ordered Mg0.75Zn0.25 (space group Cmcm) was studied in DFT-r2SCAN, where its Im ε_inter at ħω = 0.5 eV equals 112, its Im ε_inter at ħω = 0.75 eV equals 78, its Im ε_inter at ħω = 1 eV equals 97, its Im ε_inter at ħω = 1.25 eV equals 58, its Im ε_inter at ħω = 1.5 eV equals 43 and its Im ε_inter at ħω = 2 eV equals 18.

Within DFT-r2SCAN, ScTiB4 (space group Immm) is found to have an Im ε_inter at ħω = 3 eV of 12 and an Im ε_inter at ħω = 5 eV of 11.

BaRh2Bi2 (space group P21/m) was studied in r²SCAN+rVV10, where its Im ε_inter at ħω = 3 eV equals 6.7 and its Im ε_inter at ħω = 5 eV equals 8.4.

ScZr2Co3 (space group P4/mmm) was studied in DFT-r2SCAN, where its Im ε_inter at ħω = 3 eV equals 18 and its Im ε_inter at ħω = 5 eV equals 11.

Within DFT-r2SCAN, CaIrPt (space group Imma) is found to have an Im ε_inter at ħω = 3 eV of 11 and an Im ε_inter at ħω = 5 eV of 5.5.

BaAgSn (space group P63/mmc) was studied in DFT-r2SCAN, where its Im ε_inter at ħω = 0.5 eV equals 18, its Im ε_inter at ħω = 0.75 eV equals 14, its Im ε_inter at ħω = 1 eV equals 16, its Im ε_inter at ħω = 1.25 eV equals 19, its Im ε_inter at ħω = 1.5 eV equals 18 and its Im ε_inter at ħω = 2 eV equals 8.4.

Within DFT-r2SCAN, La2Ni4Ga3Ge (space group P-4m2) is found to have an Im ε_inter at ħω = 0.5 eV of 97, an Im ε_inter at ħω = 0.75 eV of 59, an Im ε_inter at ħω = 1 eV of 36, an Im ε_inter at ħω = 1.25 eV of 22, an Im ε_inter at ħω = 1.5 eV of 19 and an Im ε_inter at ħω = 2 eV of 15.

La4ON3 (space group Cmmm) was studied in DFT-r2SCAN, where its Im ε_inter at ħω = 0.5 eV equals 1.7, its Im ε_inter at ħω = 0.75 eV equals 0.37, its Im ε_inter at ħω = 1 eV equals 0.16, its Im ε_inter at ħω = 1.25 eV equals 0.12, its Im ε_inter at ħω = 1.5 eV equals 0.16 and its Im ε_inter at ħω = 2 eV equals 1.5.

Within DFT-r2SCAN, MgAuAl4Ge2 (space group R-3m) is found to have an Im ε_inter at ħω = 3 eV of 31 and an Im ε_inter at ħω = 5 eV of 7.7.

Within DFT-r2SCAN, TbCuIn (space group P-62m) is found to have an Im ε_inter at ħω = 3 eV of 13 and an Im ε_inter at ħω = 5 eV of 6.6.

Within r²SCAN+rVV10, SrLa6Te8 (space group Fm-3m) is found to have an Im ε_inter at ħω = 3 eV of 4.6 and an Im ε_inter at ħω = 5 eV of 9.3.

Within DFT-r2SCAN, SrZn2GaSn (space group I4mm) is found to have an Im ε_inter at ħω = 0.5 eV of 25, an Im ε_inter at ħω = 0.75 eV of 20, an Im ε_inter at ħω = 1 eV of 13, an Im ε_inter at ħω = 1.25 eV of 19, an Im ε_inter at ħω = 1.5 eV of 21 and an Im ε_inter at ħω = 2 eV of 22.